formula; space group; system; method; remark; result; experiment
orthorhombic nickel monosilicide; Pnma; (100) facet, film thickness 7.6 Å; DFT (PBE); -; surface energy per unit area 2.13 J/m²; -
In2Al8P5SbAs4; Cm; -; DFT (PBEsol); -; formation energy -0.39 eV per atom; -
Co3Al4; C2/m; (001) facet, film thickness 9.0 Å; DFT (PBE); -; average DOS within approximately ±0.2 eV of the Fermi level 1.047 states/eV per atom; -
YInAlGaO6; R3; -; DFT (PBEsol); -; "lattice parameter along the a axis 5.274 Å; unit-cell edge length c 13.29 Å"; -
TiTa3C3; R3m; Zr substituting for Ta (site 1 of 3), 1 in 12; r2SCAN meta-GGA; -; average DOS within approximately ±0.4 eV of the Fermi level 0.365 states/eV per atom; -
Pb2ZrTiO6; P4/mmm; -; SevenNet-l3i5 (machine-learned potential); -; bulk modulus K 163 GPa; PbZr0.5Ti0.5O3 (alloy): bulk modulus 76 GPa (ceramic, sample possibly porous)
GeSiO4; C2221; (110) facet, film thickness 15.2 Å; DFT (PBE); -; surface energy per unit area 0.89 J/m²; -
rhombohedral antimony; -; (10-11) facet, film thickness 3.6 Å; DFT-LDA; -; electron affinity χ 4.57 eV; -
purple plague (AuAl2); Fm-3m; -; DFT (PBE); -; "lattice parameter along the a axis 6.062 Å; mass density 7.483 g cm⁻³; average nearest-neighbor distance ⟨d_NN⟩ 2.625 Å; mean Al–neighbor distance (4 nearest neighbors) 2.625 Å"; a = 5.997 Å (cF12), density 7.71 g/cm³ (fcc, X-ray density from lattice constant)
GeHf2O6; C222; N atom occupying an O lattice site (next to 2 Hf), 16.7% N substitution; rSCAN; -; "theoretical widest band gap in the vicinity of the Fermi level 2.393 eV; theoretical electronic gap between occupied and empty levels 0.938 eV"; -
MnNiTe2; R-3m; (11-20) facet, film thickness 7.6 Å; AM05; doubtful; work function 4.26 eV; -
L21 Ni2MnIn; -; (110) facet, film thickness 8.4 Å; RPBE; doubtful: it includes the strain energy of another functional's geometry; surface energy per unit area 1.21 J/m²; -
chalcopyrite ZnGeP2; I-42d; (110) surface, 3.9 Å film; PBE+D3(BJ); -; valence band maximum below the vacuum level 5.70 eV; -
Si2CGe; Pmn21; (100) facet, film thickness 8.4 Å; r2SCAN meta-GGA; doubtful: it includes the strain energy of another functional's geometry; surface energy per unit area 0.71 J/m²; -
Te2GeO6; P21/c; (010) facet, film thickness 13.8 Å; PW91; -; electron affinity χ 4.26 eV; -
MnFe2Ni; P4mm; -; LAK; -; net magnetization 2.51 Bohr magnetons per atom; -